amorphous phase of In-Ga-Zn-O with 10:1:1 cation stoichiometry, O atom (bonded to 3 In at 2.14 to 2.20 Å), defect-free, quenched sample 1; LAK on r2SCAN geometries (remark: such values missed their lab check; a learned potential made the glass; the sign means little, as η is near 1); ¹⁷O quadrupole coupling C_Q (eQV_zz/h) -1.91 MHz
gas-phase ion-pair formation e⁻ + HNEt2 → CH3CH2NHCH2⁺ + CH3⁻ + e⁻, parent molecule: diethylamine; B2GP-PLYP-D3(BJ)//ωB97X-D3(BJ) (remark: not checked against measurements); thermochemical onset at 0 K 9.07 eV
parallel bilayer of BN midway between Ab Bc and Ab Ca stacking, at -1% biaxial strain, sites lettered from the bottom, anions in capitals; r2SCAN+rVV10 (remark: not checked against measurements); energy relative to Ab Bc stacking 4.33 meV per unit cell; van der Waals gap (distance between facing atomic planes) 3.328 Å
H-covered 4H-SiC(0001), reaction H(g) + H* → H2(g) (abstraction by a radical) at a surface Si atom, 0.98 nm² cell; ωB97M-V//r2SCAN+rVV10 with a CCSD(T) cluster correction (remark: not checked against measurements); precursor-state adsorption energy before reaction (negative = bound) 0.02 eV; E_rxn (separated products vs. separated reactants) -0.61 eV; reaction energy from separated reactants to adsorbed products, before desorption -0.66 eV; desorption energy E_des (gaseous product) 0.05 eV
amorphous Si₃N₄ with 4.3×10¹⁴ cm⁻² NH₂ and 4.3×10¹⁴ cm⁻² NH, reaction [C11H19O2]* + HfCp(NMe2)3 → NMe2* + [C11H19O2]Hf(C5H5)(NMe2)2 (HfCp(NMe2)3 = (cyclopentadienyl)tris(dimethylamido)hafnium) at a full inhibitor layer of 2,2,6,6-tetramethyl-3,5-heptanedione (enol) (bound by Hthd + NH2* → C11H19O2* + NH3; 1.7 per nm²), less one molecule per cell,, 1.16 nm² cell; HSE06-D3(BJ)//r2SCAN+rVV10 (remark: not checked against measurements; from a constrained structure, not a true saddle; its edge-sharing tetrahedra may be unusually reactive; one patch of a glass that a learned potential made; the reference layer relaxed to a lower form; the slab has a lower form); ETS relative to the separated reactants 4.58 eV; transition-state energy relative to the adsorbed state 5.57 eV
am-SiO₂ with a surface concentration of 4.1 Si-CH₃ moieties per nm², C atom (in a molecule with no bond to the surface; bonded to 2 H, N and C; one of 4 alike) of intact adsorbed Zr(NEtMe)4, coverage 0.69 per nm²; PBEsol ΔSCF on r2SCAN+rVV10 geometries (remark: not checked against measurements; one small patch, and a learned potential made the glass); core-level C 1s binding-energy shift (relative to C bonded to 2 H, N and C in gaseous Zr(NEtMe)4) -0.79 eV
amorphous In-Ga-Zn oxide (In:Ga:Zn = 1:1:4), O atom (neighbours Zn at 1.92 Å (which has 4 O), Zn at 1.97 Å (4 O), In at 2.09 Å (4 O), In at 2.34 Å (6 O); 2.88 Å from the defect) at an O vacancy holding one H (charge +1; as H on metal; the missing O was bonded to 1 In, 1 Ga and 2 Zn; nearest metals Ga at 1.9 Å, Zn at 2.0 Å, In at 2.5 Å, Zn at 2.6 Å and Zn at 3.3 Å); r2SCAN ΔSCF (remark: not checked against measurements; a learned potential made the glass; without the cell's charged background, about 0.2 eV higher per unit of positive charge); O 1s core-level binding energy shift relative to the O average in the defect-free film 0.19 eV
Sr₃Ti₂O₇ member of the Ruddlesden-Popper homologous series, (001) film at -0.5% biaxial strain, space group I4/mmm; LDA (remark: not checked against measurements); E(strained) − E(stress-free) 7.5 meV per formula unit; average in-plane stress (tensile positive) -1.8 GPa